Computed values

crystal, space group, system, functional, result
Ir2CuAgAl4, C222, -, GGA-PBEsol, mean atomic volume 14 Å³/atom
ZnBiO2I, I4mm, -, AM05, lowest zone-centre optic mode frequency (negative when imaginary) 49.66 cm^-1
ω-niobium, P6/mmm, "under uniaxial strain of +3% in the [1-100] direction, other dimensions fixed", GFN1-xTB (tight binding), energy relative to the unstrained structure 5.461 meV/atom; uniaxial tensile stress (negative in compression) 2.231 GPa
MgPbF6, R-3, constrained to the CdPbF6 lattice, r²SCAN, ε(0) 6